According to PBEsol+SOC, AlMo [R-3m, rhombohedral] has an average DOS within approximately ±0.4 eV of the Fermi level of 0.674 states/eV per atom and a structural energy difference relative to the C2/m form of 135.7 meV/atom.
At the DFT-PBEsol level, Rh7Sn3 [C2/m, monoclinic] (uniaxial strain ∥ [010]: -3%) shows a V/N of 15 Å³ per atom.